First-principles data

HfZr$_2$SiO$_8$ (space group I$\bar{4}$2m) by optB88-vdW => electron band mass 1.45 m_0
P-gold(I) bromide, +2.4% biaxial strain parallel to (001), zero out-of-plane strain by r2SCAN+D3(BJ) => electron band mass 0.73 m_0